Simulation summary

Within r2SCAN+rVV10 with HSE06 band edges, the P$\bar{3}$m1 HfTe$_2$(0001)/Pnma SnSe(100) contact (remark: this method failed a lab check: a barrier's change between two metals on one substrate) is found to have an n-type Schottky barrier of 0.90 eV and a p-type Schottky barrier of 0.08 eV.